DFT results

Task: estimate the HSE06 ΔSCF on r2SCAN geometries result for an O atom (neighbours Ga at 1.82 Å (which has 4 O), Ga at 1.93 Å (4 O), In at 2.08 Å (5 O); 2.7 Å from the defect) at an O vacancy (charge +2; the missing O was bonded to 2 In and 1 Ga; nearest metals In at 2.0 Å, In at 2.4 Å, Ga at 2.6 Å, Ga at 3.0 Å and Ga at 3.4 Å) in amorphous indium gallium zinc oxide with an atomic ratio of In:Ga:Zn = 3:2:1 (remark: not checked against measurements; a learned potential made the glass; without the cell's charged background, about 0.2 eV higher per unit of positive charge).
Answer: O 1s core-level shift (CLS) from the mean O binding energy in the pristine film 0.84 eV

Task: estimate the r2SCAN ΔSCF result for an O atom (neighbours Zn at 1.96 Å (which has 3 O), In at 2.09 Å (5 O), In at 2.12 Å (5 O); 3.19 Å from the defect) at interstitial H (charge -1; as H on metal; nearest metals Zn at 1.6 Å, Zn at 1.7 Å, Ga at 3.7 Å, In at 3.8 Å and Zn at 3.9 Å) in underdense amorphous InGaZnO4 of density 4.75 g/cm³ (remark: not checked against measurements; a learned potential made the glass; usually not the lowest form at this charge; includes a lasting rearrangement of the glass; without the cell's charged background, about 0.2 eV higher per unit of positive charge).
Answer: O 1s core-level shift (CLS) from the mean O binding energy in the pristine film -0.94 eV

Task: estimate the LAK ΔSCF on r2SCAN geometries result for an O atom (neighbours Zn at 1.98 Å (which has 4 O), In at 2.12 Å (5 O), In at 2.13 Å (5 O), In at 2.31 Å (6 O)) in amorphous In-Zn oxide (In:Zn = 1:3) (defect-free, quenched sample 2) (remark: not checked against measurements; a learned potential made the glass).
Answer: O 1s core-level shift (CLS) from the mean O binding energy in the pristine film -0.31 eV

Q: What does r2SCAN ΔSCF give for an O atom (neighbours Ga at 1.86 Å (which has 4 O), Ga at 1.90 Å (5 O), In at 2.28 Å (6 O), In at 2.45 Å (6 O)) in amorphous In-Ga oxide (In:Ga = 2:1) (defect-free, quenched sample 2) (remark: not checked against measurements; a learned potential made the glass)?
A: The O 1s core-level shift (CLS) from the mean O binding energy in the pristine film is 0.42 eV.

Q: What does RPBE ΔSCF on r2SCAN+rVV10 geometries give for an O atom (bonded to C, and to Ru of the surface) of intact adsorbed tBuCOOH on pristine Ru(0001) (coverage 0.99 per nm²) (remark: not checked against measurements)?
A: The core-level O 1s binding-energy shift (relative to O bonded to C in gaseous tBuCOOH, after adding the adsorbate-free surface's work function) is -0.77 eV.

Q: What does r2SCAN ΔSCF on r2SCAN+rVV10 geometries give for an O atom (in C5HF6O2; bonded to C, and to Zr of the surface; one of 2 alike) of reacted hexafluoroacetylacetone (enol) (split into C5HF6O2 (on Zr) and H (on O)) on hydroxylated m-ZrO2(-111) slab with 4.5 bridge-bonded OH per nm² of surface (coverage 0.75 per nm²) (remark: not checked against measurements; other products may be lower; less sure, as electrons probably drifted into a level that the hole pulls down)?
A: The core-level O 1s binding-energy shift (relative to O bonded to C in gaseous Hhfac) is -1.92 eV and the final-state (screening) part of the O 1s shift (relative to O bonded to C in gaseous Hhfac) is -1.41 eV.

Q: What does HSE06 ΔSCF on r2SCAN geometries give for a substitutional S impurity at the O site in baddeleyite-type hafnium dioxide (charge 0, on the O site with 3 Hf at 2.04 to 2.14 Å, atom: O with 4 Hf at 2.08 to 2.26 Å, 4.3 Å from the defect) (remark: such values missed their lab check)?
A: The O 1s core-level shift relative to the same site in the perfect crystal is 0.30 eV and the O 1s core-level binding energy shift relative to the average over O sites in the perfect crystal is 0.56 eV.

Task: estimate the LAK ΔSCF on r2SCAN geometries result for an O atom (neighbours Zn at 1.92 Å (which has 4 O), In at 2.12 Å (6 O), In at 2.17 Å (6 O); 2.61 Å from the defect) at interstitial H (charge -1; as H on metal; nearest metals Zn at 1.7 Å, In at 1.7 Å, Zn at 2.5 Å, In at 3.1 Å and In at 3.3 Å) in amorphous indium gallium zinc oxide with an atomic ratio of In:Ga:Zn = 5:1:3 (remark: not checked against measurements; a learned potential made the glass; usually not the lowest form at this charge; without the cell's charged background, about 0.2 eV higher per unit of positive charge).
Answer: O 1s core-level shift (CLS) from the mean O binding energy in the pristine film -0.94 eV

Task: estimate the HSE06 ΔSCF result for an O atom (bonded to 1 Si at 1.59 Å and 1 Ga at 1.84 Å with an angle of 145°; 1.0 Å into the amorphous Al2SiO5 from the interface at the Ga face (0001) of GaN) in a stack of Al2SiO5/GaN(0001) (remark: atoms' shifts narrowly missed their lab check; one small model of the interface).
Answer: ΔEB(O 1s) referenced to the average line position inside the a-Al2SiO5 layer -1.19 eV

Task: estimate the HSE06 ΔSCF on r2SCAN geometries result for a tin–oxygen divacancy in rutile stannic oxide (charge -2, atom: O with 2 Sn at 1.92 to 1.94 Å, 2.2 Å from the defect) (remark: such values missed their lab check).
Answer: O 1s core-level shift relative to the perfect crystal -2.44 eV

Q: What does r2SCAN ΔSCF give for an O atom (bonded to 3 Hf at 2.04 to 2.19 Å and 1 Ti at 2.08 Å; 2.1 Å into the amorphous HfO2 from the electrode's outer plane) in a stack of amorphous HfO2 capacitor with Ti3AlC(001) electrodes (remark: atoms' shifts narrowly missed their lab check; one small model of the interface; the stack's own moments are left out; the shift's zero is unsure by a few tenths of an eV)?
A: The O 1s binding energy shift relative to the average in amorphous HfO2 at 3 to 5.5 Å from the metal is 0.10 eV.

Q: What does LAK ΔSCF on r2SCAN geometries give for an O atom (neighbours In at 2.18 Å (which has 6 O), In at 2.21 Å (6 O), In at 2.28 Å (7 O), In at 2.30 Å (6 O)) in In-Ga-O in the amorphous phase (In:Ga at. ratio 1:1) (defect-free, quenched sample 4) (remark: not checked against measurements; a learned potential made the glass)?
A: The O 1s core-level shift (CLS) from the mean O binding energy in the pristine film is -0.14 eV.

Q: What does r2SCAN ΔSCF give for an O atom (neighbours Zn at 1.87 Å (which has 4 O), Zn at 1.88 Å (4 O), Zn at 1.93 Å (4 O); 2.84 Å from the defect) at an O vacancy holding one H (charge -1; as H on metal; the missing O was bonded to 4 Zn; nearest metals Zn at 1.6 Å, Zn at 1.8 Å, Zn at 1.9 Å, Zn at 2.1 Å and Zn at 2.9 Å) in Ga-Zn-O in the amorphous phase (Ga:Zn at. ratio 1:2) (remark: not checked against measurements; a learned potential made the glass; it may ionize in a larger cell; metals trap two of the electrons, and in HSE06 such forms are almost never as stable as charge +1; without the cell's charged background, about 0.2 eV higher per unit of positive charge)?
A: The O 1s core-level shift (CLS) from the mean O binding energy in the pristine film is -0.80 eV.

Task: estimate the r2SCAN ΔSCF result for a hydroxyl's O at interstitial H (charge +1) in In2O3 with an amorphous structure (remark: a learned potential made the glass; without the cell's charged background, about 0.2 eV higher per unit of positive charge; some sites aren't minima in HSE06; some sites include a lasting rearrangement of the glass).
Answer: mean shift in O 1s core-electron binding energy (ΔCEBE) across 16 sites, measured from the oxygen average in the defect-free film 1.62 eV, O 1s binding energy minus its mean over O atoms in the defect-free film, lowest of 16 sites 0.90 eV, O 1s core-level binding energy shift relative to the O average in the defect-free film (maximum over 16 sites) 2.35 eV, mean O 1s core-level binding-energy shift over the 4 sites bonded to 2 In (relative to the O mean in the defect-free film) 1.37 eV and mean O 1s core-level binding-energy shift over the 11 sites bonded to 3 In (relative to the O mean in the defect-free film) 1.72 eV

Task: estimate the r2SCAN ΔSCF result for an O atom (neighbours Zn at 1.95 Å (which has 4 O), Zn at 2.02 Å (4 O), In at 2.10 Å (6 O), In at 2.19 Å (4 O); 3.03 Å from the defect) at interstitial H (charge -1; as H on metal; nearest metals Zn at 1.7 Å, In at 1.9 Å, Zn at 2.7 Å, Ga at 2.9 Å and Zn at 3.4 Å) in amorphous indium gallium zinc oxide with an atomic ratio of In:Ga:Zn = 1:1:2 (remark: not checked against measurements; a learned potential made the glass; usually not the lowest form at this charge; includes a lasting rearrangement of the glass; without the cell's charged background, about 0.2 eV higher per unit of positive charge).
Answer: O 1s core-level shift (CLS) from the mean O binding energy in the pristine film -0.32 eV

Task: estimate the HSE06 ΔSCF on r2SCAN geometries result for an O vacancy neighboring a substitutional Hf impurity at the Si site in α-quartz silicon dioxide (charge 0, atom: O with 1 Si at 1.61 Å and 1 Hf at 1.90 Å, 1.9 Å from the defect) (remark: such values missed their lab check).
Answer: O 1s core-level shift relative to the perfect crystal -0.74 eV

Q: What does HSE06 ΔSCF give for an O atom (bonded to 1 H at 0.99 Å and 2 Hf at 2.06 to 2.12 Å; bonded to the added H; 1.7 Å into the amorphous HfO2 from the interface) at an O vacancy with added 2 H (charge +4; 0.3 Å into the amorphous In2O3 from the interface) in a stack of HfO2 on In2O3 (both amorphous) (remark: atoms' shifts narrowly missed their lab check; one small model of the interface; includes a wider rearrangement of the stack; atoms move off their sites; the passivant doesn't stay bonded at the defect)?
A: The XPS binding-energy shift of O 1s from the same atom's defect-free value is 2.38 eV.

Q: What does PBEsol ΔSCF on r2SCAN geometries give for Se on O's site in α-Al2O3 (R-3c) (charge 0, atom: O with 4 Al at 1.77 to 2.06 Å, 3.9 Å from the defect) (remark: such values missed their lab check)?
A: The O 1s core-level shift relative to the perfect crystal is 0.38 eV.

Task: estimate the HSE06 ΔSCF on r2SCAN geometries result for an O atom (neighbours Zn at 2.00 Å (which has 3 O), In at 2.09 Å (5 O), Zn at 2.17 Å (5 O), Zn at 2.19 Å (4 O); 2.9 Å from the defect) at an O vacancy (charge 0; the missing O was bonded to 2 In and 2 Zn; nearest metals In at 1.6 Å, Zn at 1.8 Å, Zn at 2.1 Å, In at 2.3 Å and Ga at 3.7 Å) in amorphous indium gallium zinc oxide with an atomic ratio of In:Ga:Zn = 5:1:6 (remark: not checked against measurements; a learned potential made the glass).
Answer: O 1s core-level shift (CLS) from the mean O binding energy in the pristine film -0.33 eV

Task: estimate the r2SCAN ΔSCF on HSE06 geometries result for an O atom (bonded to 4 Al at 1.85 to 1.97 Å; 2.2 Å from the defect's centre; 2.6 Å into the amorphous Al2O3 from the interface at the Ga face (0001) of Al0.25Ga0.75N) at an O vacancy (charge 0; 0.8 Å into the amorphous Al2O3 from the interface at the Ga face (0001) of Al0.25Ga0.75N) in a stack of Al2O3/Al0.25Ga0.75N(0001) (remark: atoms' shifts narrowly missed their lab check; one small model of the interface; the glass has partly ordered).
Answer: O 1s binding energy shift relative to the average inside the defect-free amorphous Al2O3 0.95 eV

Task: estimate the HSE06 ΔSCF on r2SCAN geometries result for an O atom (neighbours Zn at 1.87 Å (which has 3 O), In at 2.17 Å (6 O), In at 2.20 Å (5 O), In at 2.25 Å (5 O); 2.56 Å from the defect) at an O vacancy (charge +2; the missing O was bonded to 2 In, 1 Ga and 1 Zn; nearest metals In at 2.4 Å, In at 2.5 Å, Zn at 2.6 Å, Ga at 2.8 Å and Zn at 2.9 Å) in amorphous indium gallium zinc oxide with an atomic ratio of In:Ga:Zn = 2:1:3 (remark: not checked against measurements; a learned potential made the glass; without the cell's charged background, about 0.2 eV higher per unit of positive charge).
Answer: O 1s core-level shift (CLS) from the mean O binding energy in the pristine film 0.86 eV

Task: estimate the HSE06 ΔSCF result for an O atom (bonded to 2 Si at 1.61 Å with an angle of 145°; 3.5 Å from the defect's centre; 5.0 Å into the amorphous SiO2 from the interface) at an O vacancy (charge 0; 3.4 Å into the amorphous SiO2 from the interface) in a stack of SiO2/Si(110) stack (remark: atoms' shifts narrowly missed their lab check; one small model of the interface).
Answer: O 1s binding energy shift relative to the average inside the defect-free amorphous SiO2 -0.19 eV

Q: What does HSE06 ΔSCF on r2SCAN geometries give for an O atom (of a hydroxyl; neighbours Ga at 1.85 Å (which has 4 O), Ga at 1.97 Å (5 O); H at 1.019 Å; 1.02 Å from the defect) at interstitial H (charge -1; as a hydroxyl; nearest metals Ga at 2.5 Å, Ga at 2.5 Å, Ga at 2.7 Å, Ga at 3.0 Å and Ga at 3.1 Å) in amorphous In-Ga oxide (In:Ga = 1:5) (remark: a learned potential made the glass; metals trap two of the electrons, and in HSE06 such forms are almost never as stable as charge +1; includes a lasting rearrangement of the glass; without the cell's charged background, about 0.2 eV higher per unit of positive charge)?
A: The O 1s core-level shift (CLS) from the mean O binding energy in the pristine film is 0.63 eV.

Q: What does HSE06 ΔSCF on r2SCAN geometries give for an O atom (neighbours Ga at 1.86 Å (which has 5 O), Zn at 1.96 Å (4 O), In at 2.02 Å (5 O); 2.5 Å from the defect) at interstitial H (charge -1; as H on metal; nearest metals Zn at 1.7 Å, Zn at 1.7 Å, In at 2.7 Å, In at 3.2 Å and Zn at 3.4 Å) in amorphous indium gallium zinc oxide with an atomic ratio of In:Ga:Zn = 2:1:2 (remark: not checked against measurements; a learned potential made the glass; usually not the lowest form at this charge; without the cell's charged background, about 0.2 eV higher per unit of positive charge)?
A: The O 1s core-level shift (CLS) from the mean O binding energy in the pristine film is -0.85 eV.

Q: What does PBEsol ΔSCF on HSE06 geometries give for an O atom (bonded to 1 H at 1.00 Å, 1 Si at 1.68 Å and 1 Ga at 2.15 Å; bonded to the added H; 0.6 Å into the amorphous InGaZnO4 from the interface) at interstitial H (charge +1; at the interface) in a stack of SiO2 on InGaZnO4 (both amorphous) (remark: atoms' shifts narrowly missed their lab check; one small model of the interface; includes a wider rearrangement of the stack)?
A: The XPS binding-energy shift of O 1s from the same atom's defect-free value is 1.27 eV, the initial-state O 1s binding energy shift relative to the same atom in the defect-free structure is 0.56 eV and the core-hole screening contribution to the O 1s shift with respect to the same atom in the absence of the defect is 0.71 eV.

Q: What does PBEsol ΔSCF on r2SCAN geometries give for an O vacancy neighboring a substitutional N impurity at the O site in cubic scandium(III) oxide (charge +1, atom: O with 4 Sc at 1.97 to 2.21 Å, 4.3 Å from the defect) (remark: such values missed their lab check)?
A: The O 1s core-level shift relative to the perfect crystal is 0.56 eV.

Task: estimate the HSE06 ΔSCF on r2SCAN geometries result for an O atom (neighbours Ga at 1.85 Å (which has 4 O), Ga at 1.86 Å (4 O), Zn at 2.22 Å (4 O), Zn at 2.24 Å (4 O); 2.52 Å from the defect) at an O vacancy holding one H (charge +1; as H on metal; the missing O was bonded to 1 Ga and 3 Zn; nearest metals Ga at 1.7 Å, Zn at 2.1 Å, Zn at 2.1 Å, Zn at 2.3 Å and Ga at 3.0 Å) in amorphous In-Ga-Zn oxide (In:Ga:Zn = 1:3:2) (remark: not checked against measurements; a learned potential made the glass; without the cell's charged background, about 0.2 eV higher per unit of positive charge).
Answer: O 1s core-level shift (CLS) from the mean O binding energy in the pristine film 0.63 eV

Task: estimate the r2SCAN ΔSCF result for an O atom (of a hydroxyl; neighbours In at 2.17 Å (which has 5 O), In at 2.23 Å (6 O); H at 0.991 Å; 0.99 Å from the defect) at interstitial H (charge -1; as a hydroxyl; nearest metals In at 2.6 Å, In at 2.8 Å, Ga at 2.9 Å, Ga at 3.0 Å and Ga at 3.4 Å) in In-Ga-O in the amorphous phase (In:Ga at. ratio 1:2) (remark: a learned potential made the glass; metals trap two of the electrons, and in HSE06 such forms are almost never as stable as charge +1; without the cell's charged background, about 0.2 eV higher per unit of positive charge).
Answer: O 1s core-level shift (CLS) from the mean O binding energy in the pristine film 0.17 eV

Q: What does HSE06 ΔSCF give for an O atom (bonded to 2 Si at 1.62 to 1.69 Å with an angle of 126°; 3.2 Å from the defect's centre; 0.9 Å into the amorphous SiO2 from the interface) at a Si dangling bond (backed by two Si and one Ge) (charge -1; 0.6 Å into the Si0.75Ge0.25 from the interface) in a stack of SiO2 on Si0.75Ge0.25(110) strained to Si (remark: atoms' shifts narrowly missed their lab check; one small model of the interface)?
A: The O 1s binding energy shift relative to the average inside the defect-free amorphous SiO2 is -1.63 eV.

Q: What does r2SCAN ΔSCF give for an O atom (of a hydroxyl; neighbours Ga at 1.81 Å (which has 4 O), In at 2.09 Å (5 O); H at 1.025 Å; 1.02 Å from the defect) at an O vacancy holding two H (charge +2; as one H on metal and a hydroxyl; the missing O was bonded to 1 Ga and 3 Zn; nearest metals Zn at 1.8 Å, Zn at 1.9 Å, Zn at 2.1 Å, Ga at 2.4 Å and In at 3.4 Å) in amorphous indium gallium zinc oxide with an atomic ratio of In:Ga:Zn = 1:2:1 (remark: a learned potential made the glass; without the cell's charged background, about 0.2 eV higher per unit of positive charge)?
A: The O 1s core-level shift (CLS) from the mean O binding energy in the pristine film is 1.21 eV.

Task: estimate the r2SCAN ΔSCF on r2SCAN+rVV10 geometries result for an O atom (bonded to H and C) of intact adsorbed acetic acid on bare MgO(100) (coverage 0.71 per nm²) (remark: not checked against measurements; at best metastable, as a reacted form is lower; less sure, as electrons probably drifted into a level that the hole pulls down).
Answer: O 1s binding energy shift relative to O bonded to H and C in gas-phase AcOH -0.14 eV and final-state (screening) part of the O 1s shift (relative to O bonded to H and C in gaseous AcOH) -1.08 eV

Q: What does RPBE ΔSCF on r2SCAN+rVV10 geometries give for an O atom (in CO; bonded to C) of the adsorbed product of the step CoCp(CO)2 → Co(C5H5)(CO)* + CO* on pristine Rh(111) (coverage 1.01 per nm²) (remark: not checked against measurements; the product may have lower forms)?
A: The core-level O 1s binding-energy shift (relative to O bonded to C in gaseous CoCp(CO)2, after adding the adsorbate-free surface's work function) is -3.48 eV.